Computed values

crystal; symmetry; system; functional; result; experimental value
Nd2ZnTiO6; P4/mmm, #123; -; PBEsol; "lattice constant a 3.844 Å; lattice constant c 7.878 Å; density 7.099 g/cm³; mean distance to the nearest neighbour 2.057 Å; shortest distance from Zn to its first shell of neighbours 1.922 Å; longest distance from Zn to its first shell of neighbours 2.040 Å"; -
ordered W0.5Mo0.5O3; P4/nmm, #129; -; PBEsol; "lattice constant a 5.287 Å; lattice constant c 7.978 Å; density 5.596 g/cm³; mean distance to the nearest neighbour 1.810 Å; shortest distance from W to its first shell of neighbours 1.738 Å; longest distance from W to its first shell of neighbours 1.896 Å"; -
GaAlN2; P3m1; -; PBE; "lattice constant a 3.173 Å; lattice constant c 10.28 Å; density 4.622 g/cm³; mean distance to the nearest neighbour 1.925 Å; shortest distance from Al to its first shell of neighbours 1.909 Å; longest distance from Al to its first shell of neighbours 1.924 Å"; -
ordered K0.5Na0.5HTe; Pm, #6; +2.4% axial strain in the [010] direction; PBE; "lattice constant a 4.620 Å; lattice constant b 5.550 Å; lattice constant c 6.986 Å; density 3.002 g/cm³; mean distance to the nearest neighbour 2.169 Å; shortest distance from Na to its first shell of neighbours 3.243 Å"; -
ordered MgS0.5Se0.5; P-4m2, #115; -; PBE; "lattice constant a 4.132 Å; lattice constant c 5.835 Å; density 2.661 g/cm³; mean distance to the nearest neighbour 2.508 Å; shortest distance from Se to its first shell of neighbours 2.575 Å; longest distance from Se to its first shell of neighbours 2.575 Å"; -
GeSiS2Se2; C2; C2 order with 67% unlike pairs; r2SCAN; "lattice constant a 8.148 Å; lattice constant b 9.108 Å; lattice constant c 5.669 Å; density 3.533 g/cm³; mean distance to the nearest neighbour 2.201 Å"; -
BiScS3; R3c, #161; pressurized to 0.5 GPa; PBEsol; "lattice constant a 6.754 Å; lattice constant c 17.57 Å; density 5.026 g/cm³; mean distance to the nearest neighbour 2.579 Å; mean distance from the Sc site to its 6 nearest neighbours 2.560 Å"; -
SiC; P-6m2; +1% uniaxial strain along [1-100]; r²SCAN+rVV10; "lattice constant a 3.100 Å; lattice constant c 6.822 Å; density 2.361 g/cm³; mean distance to the nearest neighbour 1.782 Å; shortest distance from C to its first shell of neighbours 1.782 Å; longest distance from C to its first shell of neighbours 1.788 Å"; unstrained SiC (α, P63mc): density = 3.17 g/cm³ (ceramic, sintered with B and Al additions, about 99% dense)